| crystal | space group | case | theory | remark | highest-frequency Γ mode without LO–TO splitting [1/cm] |
|---|---|---|---|---|---|
| C4H12F4O2Se2Sn2 | P-1, triclinic | at a pressure of 8 GPa | MACE-MPA-0+D3(BJ) (machine-learned potential) | without LO-TO splitting | 3160 |